Calculated properties

With r2SCAN+rVV10, we obtain for the clean Cu(110) surface after uptake of 5.6 O atoms/nm² (simulation cell with a 0.72 nm² cross-section parallel to the surface) (remark: a rebuilt layer, which a real surface needn't reach; from a provisional projection) an average back-bond ICOHP to Cu before surface modification (bonds that stay intact, surface Cu that receives 1 added O) of -0.87 eV and a final-state average ICOHP of the unbroken back bonds to Cu of surface Cu atoms having 1 added O neighbors of -0.79 eV.